Calculated properties

1. ScTi₂VO₆ (space group No. 1): r2SCAN+U elastic constant (C44) 88.3 GPa, elastic constant (C55) 90.4 GPa, elastic constant (C66) 70.8 GPa, elastic constant (C14) 8.5 GPa, elastic constant (C15) 8.1 GPa, elastic constant (C16) -8.0 GPa
2. Mg₂Pt₃Ge (space group No. 166): r2SCAN meta-GGA elastic constant (C11) 272 GPa, elastic constant (C12) 97.4 GPa, elastic constant (C13) 96.7 GPa, elastic constant (C33) 297 GPa, elastic constant (C44) 41.9 GPa, elastic constant (C14) 12.1 GPa
3. Ag₄In₃Sn₂ (space group No. 12): r2SCAN meta-GGA elastic constant (C46) -1.7 GPa
4. magnesium dititanate (MgTi₂O₅) (space group No. 15): r2SCAN meta-GGA elastic constant (C44) 88.1 GPa, elastic constant (C55) 86.7 GPa, elastic constant (C66) 86.6 GPa, elastic constant (C15) 7.1 GPa, elastic constant (C25) 21.0 GPa, elastic constant (C35) -17.1 GPa
5. germanium telluride (GeTe) (space group No. 59): r2SCAN+rVV10 elastic constant (C11) 102 GPa, elastic constant (C12) -1.7 GPa, elastic constant (C13) 32.9 GPa, elastic constant (C22) 152 GPa, elastic constant (C23) -11.1 GPa, elastic constant (C33) 52.6 GPa
6. NaCrP₂S₆ (space group No. 14): r2SCAN meta-GGA elastic constant (C46) -1.1 GPa
7. LuRh4B4 (space group P42/nmc): r2SCAN meta-GGA elastic constant (C11) 441 GPa, elastic constant (C12) 144 GPa, elastic constant (C13) 160 GPa, elastic constant (C33) 430 GPa, elastic constant (C44) 72.8 GPa, elastic constant (C66) 91.6 GPa
8. Na2Cd(SO4)2·2H2O (space group P21/c): r2SCAN meta-GGA elastic constant (C46) -1.8 GPa
9. VGe (space group No. 63): r2SCAN meta-GGA elastic constant (C44) 51.7 GPa, elastic constant (C55) 128 GPa, elastic constant (C66) 113 GPa
10. ZnSb₂ (space group No. 96): r2SCAN+rVV10 elastic constant (C11) 73.7 GPa, elastic constant (C12) 39.0 GPa, elastic constant (C13) 31.8 GPa, elastic constant (C33) 71.1 GPa, elastic constant (C44) 25.5 GPa, elastic constant (C66) 36.3 GPa
11. Sr₂Pd₂Ga (space group No. 43): r2SCAN meta-GGA elastic constant (C11) 79.8 GPa, elastic constant (C12) 47.6 GPa, elastic constant (C13) 35.6 GPa, elastic constant (C22) 90.4 GPa, elastic constant (C23) 39.0 GPa, elastic constant (C33) 79.1 GPa
12. MgFeVMo₃O₁₄ (space group No. 4): r2SCAN+U elastic constant (C44) 28.2 GPa, elastic constant (C55) 31.0 GPa, elastic constant (C66) 36.0 GPa, elastic constant (C15) 9.5 GPa, elastic constant (C25) 10.9 GPa, elastic constant (C35) 16.7 GPa